Within harmonic transition-state theory on RPBE//rev-vdW-DF2, the surface dissociation step CH<sub>3</sub>F* + * → CH<sub>3</sub>* + F* on Al/Ni-terminated NiAl(110) is found to have a log10 of the backward rate constant in s⁻¹ (300 °C, per site at unit coverages) of 0.2 and a log10 of the reaction probability per collision from the gas (300 °C) of -8.7.

InAs:Sn (F-43m, N_Sn = 5.6×10²⁰ cm⁻³, 3.12% of In sites) (neutral dopants in a periodic supercell, lattice constants fixed at the undoped r2SCAN+rVV10 values, without SOC) was studied in TASK on r²SCAN geometries (remark: not checked against measurements), where its Fermi level above the conduction band edge (undoped host with as many electrons in rigid bands) equals 1.256 eV and its density of states at the Fermi level (undoped host with as many electrons in rigid bands) equals 3.1e+21 per eV per cm³.

Within B2GP-PLYP-D3(BJ)//ωB97X-D3(BJ), gaseous GeBr3I (name: tribromoiodogermane) (remark: not checked against measurements; probably a little low, as the bonds to iodine come out too short) is found to have a vertical electron affinity of 1.39 eV and an anion vertical detachment energy of 3.22 eV.

F on O's site in amorphous In-Ga oxide (In:Ga = 1:5) (charge -1, as a fluoride ion, with two electrons trapped near it, with F bonded to Ga at 1.91 Å, Ga at 2.08 Å) was studied in r²SCAN (remark: a learned potential made the glass; in a larger cell the conduction band may take its electrons), where its highest harmonic wavenumber of the defect's atoms, with the host held equals 430 cm-1 and its Bader charge of that F equals -0.81 e.

Within PBEsol + Landauer transport, the Σ43 (335)[1-10] symmetric tilt grain boundary in fluorite NiSi2 (remark: the same calculation in r2SCAN missed its lab check on pure metals' clean boundaries) is found to have a specific resistance of 2.88 fΩ m², a mean electron reflection probability of 63.6 % and a Landauer conductance per area of 0.2208 ×10¹⁵ S/m².

Hf<sub>0.5</sub>Zr<sub>0.5</sub>O<sub>2</sub>:Sc (Pca2₁, 6.25% cation-site substitution, 1.56% of O sites vacant for charge balance) (relaxed lattice parameters and positions (zero stress), one Hf<sub>15</sub>Zr<sub>15</sub>Sc<sub>2</sub>O<sub>63</sub> SQS, no configurational averaging) was studied in HSE (remark: not checked against measurements), where its lattice constant a equals 5.247 Å, its lattice constant b equals 5.046 Å and its lattice constant c equals 5.082 Å.

Within r²SCAN+rVV10 on rescaled rev-vdW-DF2 geometries, the Si_Ta defect 4.6 Å below the Ta(110) surface (remark: the same calculation in rev-vdW-DF2 missed its lab check on pure metals) is found to have a substitution energy (Si taken from solid Si, Ta returned to solid Ta) of -0.63 eV.

the gas-phase dissociative ionization e⁻ + MoCl5(NHtBu) → MoCl5⁺ + NHtBu + 2 e⁻ was studied in B2GP-PLYP-D3(BJ)//ωB97X-D3(BJ) (remark: not checked against measurements; the neutral has a lower form), where its thermochemical threshold energy at 0 K equals 10.80 eV.

gaseous Al(acac)I2 (acac: acetylacetonate) was studied in PBE0-D3(BJ), where its dipole moment equals 7.25 D, its HOMO energy equals -7.00 eV, its theoretical HOMO-LUMO gap equals 4.45 eV, its zero-point energy equals 305.0 kJ/mol and its standard entropy at 298 K equals 481 J/(mol K).

the gas-phase reaction GaMe2Cl + HF → GaMe2F + HCl was studied in PBE0-D3(BJ), where its magnitude of the transition state's imaginary frequency equals 116 cm-1, its F-H distance in the transition state (breaking bond) equals 1.443 Å, its Ga-Cl distance in the transition state (breaking bond) equals 2.701 Å, its Cl-H distance in the transition state (forming bond) equals 1.374 Å and its Ga-F distance in the transition state (forming bond) equals 1.871 Å.

Within a mean-field microkinetic model on RPBE//rev-vdW-DF2 (worse than guessing on published processes), thermal ALD of Ru on Ru(0001) from Ru(CH2CHCHCH2)(PhEt), then H2 (doses: 10 Pa for 2 s then 100 Pa for 10 s, with 5 s purges, PhEt: ethylbenzene) (remark: this model missed its lab check; the precursor already loosens a ligand as it lands; the model has no sink for the precursor's carbon, so any that stays limits growth; self-limited growth, with solid C favoured) is found to have a net Ru growth per cycle (300 °C) of 0.30 atoms/nm² and a net Ru growth per cycle (400 °C) of 0.30 atoms/nm².

pseudomorphic Ag on Mg(0001) (3 monolayers) was studied in r²SCAN+rVV10, where its work function equals 4.19 eV, its shortest distance from the first layer to substrate Mg equals 2.83 Å, its magnitude of the top layer's Hirshfeld spin moment per atom equals 0.00 μB and its top layer's d-band centre relative to the Fermi level equals -4.22 eV.

the reaction CH3C(CH)O* → CH3CCH* + O* on Al/Rh-terminated RhAl(110) was studied in r²SCAN+rVV10//rev-vdW-DF2 (remark: not checked against measurements), where its reaction energy (each species adsorbed separately) equals -0.64 eV.

an isolated pair of neutral Ca and Cr atoms (lowest electronic state found, spin-unrestricted) was studied in scalar-relativistic Hartree-Fock (remark: unlike r2SCAN's), where its net number of unpaired spins (1.8 Å apart) equals 6 and its net number of unpaired spins (2 Å apart) equals 6.

Within r²SCAN, one H atom captured in an O vacancy in a-InGaZnO_x (In:Ga:Zn = 2:1:1) (charge state +1, H–In bonds 1.97 and 2.11 Å, H–Zn bond 2.16 Å, shortest H–O distance 2.61 Å) (remark: a learned potential made the glass; this method's wavenumbers just missed their lab check) is found to have a highest harmonic wavenumber of H of 1111 cm-1 and a Bader charge of H of -0.49 e.

Within r²SCAN, an O atom (bonded to 2 Ga and 1 Zn; 3.62 Å from the defect) at an O vacancy (charge +2; the missing O was bonded to 2 Ga and 2 Zn; nearest metals Zn at 2.1 Å, Ga at 2.3 Å, Ga at 2.4 Å, Zn at 2.4 Å and Ga at 2.9 Å) in InGaZnO<sub>4</sub> in a low-density amorphous state at 5.53 g/cm³ (remark: such values missed their lab check; a learned potential made the glass) is found to have a quadrupole coupling C_Q of ¹⁷O of 4.76 MHz and a field-gradient asymmetry η of 0.56.

An O atom (of a hydroxyl; neighbours In at 2.14 Å (which has 6 O), In at 2.31 Å (6 O), In at 2.46 Å (6 O); H at 0.977 Å; 0.98 Å from the defect) at interstitial H (charge +1; as a hydroxyl; nearest metals In at 2.6 Å, In at 2.7 Å, In at 2.8 Å, Ga at 2.8 Å and In at 2.9 Å) in amorphous indium gallium zinc oxide with an atomic ratio of In:Ga:Zn = 3:1:2 was studied in r²SCAN (remark: not checked against measurements; a learned potential made the glass; without the cell's charged background, about 0.2 eV higher per unit of positive charge; with the core hole its sign may differ), where its initial-state O 1s binding-energy shift (relative to its element's mean in the defect-free film) equals 0.80 eV and its initial-state O 1s binding-energy shift (relative to the same atom without the defect) equals 1.51 eV.

Within harmonic transition-state theory on r²SCAN+rVV10//rev-vdW-DF2, CoI<sub>2</sub>(ads) → CoI(ads) + I(ads) on Si-terminated CoSi<sub>2</sub>(111) (remark: the same calculation in rev-vdW-DF2 missed its lab check on barriers) is found to have a log10 of the forward rate constant in s⁻¹ (200 °C) of 8.2, a log10 of the forward rate constant in s⁻¹ (300 °C) of 8.9, a log10 of the forward rate constant in s⁻¹ (400 °C) of 9.4 and a log10 of the backward rate constant in s⁻¹ (300 °C, per site at unit coverages) of 8.5.

Within HSE06 band edges on the r²SCAN+rVV10 line-up, a shorted capacitor of polar (Pca21) Hf0.5Zr0.5O2 (001) between W(110) electrodes (8 cation planes thick, ordered alloy, bcc W strained to fit the film, abrupt single-domain model, polarization counted from cubic fluorite, with W in place of all the outermost cations and 1 O added for each outermost cation at its top interface, polarized toward the top interface) (remark: this method missed its lab check) is found to have an electron barrier (interface that the polarization points away from) of 2.00 eV, an electron barrier (interface that the polarization points toward) of 1.83 eV, a hole barrier (interface that the polarization points away from) of 3.78 eV and a hole barrier (interface that the polarization points toward) of 3.94 eV.

Within ωB97M-V//r²SCAN+rVV10, SiHCl3 adsorbed on a-Al<sub>2</sub>O<sub>3</sub> with a surface OH coverage of 7.2 per nm² (supercell area of 1.11 nm²) (remark: not checked against measurements; includes a surface proton's move; one patch of a glass that a learned potential made; the slab has a lower form) is found to have a molecular adsorption energy (negative if bound) of -1.08 eV.

A Zn atom (bonded to 4 O at 1.85 to 2.03 Å) in amorphous gallium-zinc oxide (1:5 Ga:Zn) (pristine, quenched model 1) was studied in r²SCAN (remark: such values missed their lab check; a learned potential made the glass), where its quadrupole coupling C_Q of ⁶⁷Zn equals -24.1 MHz and its field-gradient asymmetry η equals 0.63.

the hcp Ru(0001) / D023 Al3Zr(114) junction (stacking from bottom to top, 28:3 coincidence cell, strain ≤ 1.1%, close-packed rows rotated by 13° from one crystal to the next) was studied in r²SCAN + Landauer transport (remark: this method missed its lab check on sharp joins of pure metals; an idealized interface), where its specific resistance equals 1.94 fΩ m², its mean electron reflection probability (incident from the lower Ru) equals 83.3 %, its mean electron reflection probability (incident from the upper Al3Zr) equals 26.2 % and its Landauer conductance per area equals 0.2822 ×10¹⁵ S/m².

Within ωB97M-V/C-PCM//B3LYP-D4 with no outer waters and a literature proton hydration energy, the deprotonation of aqueous [Au(NH<sub>3</sub>)(H<sub>2</sub>O)<sub>3</sub>]³⁺ to give [Au(NH<sub>3</sub>)(OH)(H<sub>2</sub>O)<sub>2</sub>]²⁺ and H⁺ (remark: the same calculation in ωB97M-V/SMD missed its lab check) is found to have a pKa at 25 °C of -28.0.

the gas-phase electron–C<sub>2</sub>F<sub>5</sub>COF collision process yielding the CF<sub>3</sub>CF<sub>2</sub>CO⁺ fragment ion, a neutral F atom and 2 free electrons (parent molecule: pentafluoropropionyl fluoride) was studied in PBE0-D3(BJ)//ωB97X-D3(BJ), where its thermochemical threshold energy at 0 K equals 13.65 eV.